rev-vdW-DF2 run on ordered SnS1.5Te0.5 (space group Pm), Ge(Sn) (site 2 of 4), site fraction 1/8 (remark: doubtful: it includes the strain energy of another functional's geometry) finished: substitution energy = 0.85 eV
PET-OMat-S (machine-learned potential) run on TaSnS2Se2 (space group P-3m1), Sb(S), site fraction 1/8 (remark: doubtful: it includes the strain energy of another functional's geometry) finished: substitution energy = 1.69 eV
PET-OMat-S (machine-learned potential) run on Al7P3AsSb3 (space group R3m), Si(P) (site 2 of 3), site fraction 1/9 finished: substitution energy = 1.61 eV
r²SCAN run on SrHfO3 (space group Cmcm), Mg(Sr) (4-fold site), site fraction 1/8 finished: substitution energy = 2.21 eV
vdW-DF2 run on Mo3Rh5 (space group Amm2), Mn(Mo) (site 3 of 3), site fraction 1/12 (remark: doubtful: it includes the strain energy of another functional's geometry) finished: substitution energy = 0.04 eV
LDA run on BaCu2O2 (space group I41/amd), Zr substituting for Cu, 1 in 12 (remark: doubtful: it includes the strain energy of another functional's geometry) finished: substitution energy = 0.18 eV
PBEsol+D3 run on Zn2PBr (space group P-4m2), S substituting for Br, 1 in 8 (remark: doubtful: it includes the strain energy of another functional's geometry) finished: substitution energy = 0.56 eV
r²SCAN run on ZrAu2 (space group I4/mmm), Cd substituting for Au, 1 in 18 finished: substitution energy = 1.30 eV
r²SCAN+SOC run on Sr2Pd3InGe4 (space group C222), Sb(Ge) (site 2 of 3), site fraction 1/12 (remark: doubtful: it includes the strain energy of another functional's geometry) finished: substitution energy = -0.09 eV
MS-PBEl run on Ni3Ge2 (space group P2/c), Ga(Ge) (6-fold site), site fraction 1/12 (remark: doubtful: it includes the strain energy of another functional's geometry) finished: substitution energy = -0.24 eV
MACE-MPA-0+D3(BJ) (machine-learned potential) run on Sr2SbSnAs (space group P-1), Se(As), site fraction 1/6 finished: substitution energy = -1.40 eV
PBEsol run on Ag2Ga2Se3Te (space group C2), P substituting for Se (site 1 of 2), 1 in 12 finished: substitution energy = 1.15 eV